First-principles data

[DFT (r2SCAN)] N on C's site with added H near the interface of SiO2 on 4H-SiC(11-20), 2.4 Å into the 4H-SiC from interface 1 (remark: one site in one model; the passivant doesn't stay bonded at the defect; not checked against measurements): binding energy (positive if bound) relative to interstitial H 6.8 Å into the 4H-SiC (Fermi level at the VBM of 4H-SiC) = 0.69 eV, binding energy (positive if bound) relative to interstitial H 6.8 Å into the 4H-SiC (Fermi level at mid-gap of 4H-SiC) = 3.04 eV, binding energy (positive if bound) relative to interstitial H 6.8 Å into the 4H-SiC (Fermi level at the CBM of 4H-SiC) = 0.94 eV